Calculated properties

* α-cristobalite SiO2(101) with 4.9 single silanols per nm², band of the Hf-O stretch of OH bonded to Hf (mixed with the Ti-O stretch of O bonded to C, Hf and Ti; Hf-O stretch of O bonded to Hf and Ti; 2 modes per cell) at the reacting site after the step Hf-O-H* + Ti(OMe)4 → Hf-O-Ti(OMe)3* + MeOH (earlier: HfCl4 binds at O-H and loses Cl as HCl, then H2O replaces the grafted group's Cl with OH, releasing HCl (three times)), 1.6 nm² cell: rev-vdW-DF2 (remark: not checked against measurements; the product may have lower forms; less sure, as it couples to atoms that were held) I_IR per cell (E ⊥ surface) 5.8 km/mol